We ran r²SCAN+rVV10 on Co7GeSi (No. 156) (remark: doubtful: it includes the strain energy of another functional's geometry) and found that its formation energy is -0.1 eV atom⁻¹.
We ran DFT-PBEsol on TiTaGeSi3 (C222) and found that its formation energy is -0.6 eV atom⁻¹.